DFT results

[r2SCAN meta-GGA] Ba3Pd2Au3 in Cmcm, orthorhombic: volume = 29.0 Å³/atom
[Boltzmann equation in r2SCAN] Mg2CdZnSe4 in I-42m: share of the lattice thermal conductivity that is tunnelling between modes at 300 K by the Boltzmann equation in r2SCAN = 1.00 %, ratio of the best direction's lattice thermal conductivity to the worst's at 300 K by the Boltzmann equation in r2SCAN = 1.23, lattice thermal conductivity in its worst direction at 300 K by the Boltzmann equation in r2SCAN = 6.60 W/(m K), mean width of the phonons, as a share of their frequency, at 300 K by the Boltzmann equation in r2SCAN = 0.90 %, mean lattice thermal conductivity in r2SCAN at 300 K = 7.6 W/(m K)
[r2SCAN meta-GGA] Zr6ON2 in Pnnm, orthorhombic: spread of the superconducting gap over the Fermi surface in r2SCAN = 48 %, coherence length without defects in r2SCAN = 40 nm, London penetration depth without defects in r2SCAN = 112 nm, product of λ and the phonons' mean square energy in r2SCAN = 539 meV², logarithmic mean energy of the phonons that couple = 23.2 meV
[r2SCAN, from the Fermi surface] Zr2Ge in I4/mcm: mean plasma frequency = 3.67 eV
[r2SCAN+rVV10] ordered Mg0.5Zn0.5SnAs2(100) in I-4, tetragonal: surface energy = 0.95 J/m2
[r2SCAN meta-GGA] Sc2Pd3Ga(10-10) in P-3m1, trigonal: surface energy = 1.44 J/m2
[r2SCAN meta-GGA] Bi2TeO6(130) in Cmce, orthorhombic: surface energy = 0.97 J/m2
[strained cells' stresses (r2SCAN+rVV10)] CaSc2Te4 in C2/m, monoclinic, temperature: 300, bands: hse06, carriers: holes, doping: 19: longitudinal modulus, as AMSET was given it = 67 GPa
[r2SCAN meta-GGA] MgMnTiS4 in Imma, orthorhombic: density = 3.03 g/cm³, energy above competing phases = 67 meV/atom, cohesive energy = 4.44 eV/atom, states at Fermi level = 0.21 per eV per atom
[r2SCANh] cubic bismuth stannate: volume = 13.5 Å³/atom
[Ziman's formula (on r2SCAN's electron-phonon coupling, with PBEsol's spin-orbit correction)] Ir4Cu2B3 in Amm2: rise of the phonon-limited resistivity with temperature at 300 K in r2SCAN, with any correction for spin-orbit coupling = 0.399 % per K
[r2SCAN meta-GGA] NaCl-type scandium monosulfide: density = 3.62 g/cm³, energy above competing phases = 16 meV/atom, cohesive energy = 5.60 eV/atom, states at Fermi level = 0.51 per eV per atom; vs measured: density 3.66 g/cm³ (NaCl type, 298 K)